Computed values

SiClI* → SiI* + Cl* on NiSi(010) | non-spin-polarized r2SCAN+rVV10//rev-vdW-DF2 in VASP (remark: the same calculation in rev-vdW-DF2 missed its lab check; these minima needn't be the lowest) | ETS − E_min, with min the local minimum just before the transition state 0.566 eV | intrinsic reverse barrier from the local minimum adjoining the transition state on the product side 0.407 eV
reaction ZrI4* + AlH2* → AlH2I* + ZrI3* on D023-ZrAl3(110) | non-spin-polarized r2SCAN+rVV10//rev-vdW-DF2 (remark: the same calculation in rev-vdW-DF2 missed its lab check; these minima needn't be the lowest) | ETS − E_min, with min the local minimum just before the transition state 0.517 eV | intrinsic reverse barrier from the local minimum adjoining the transition state on the product side 0.114 eV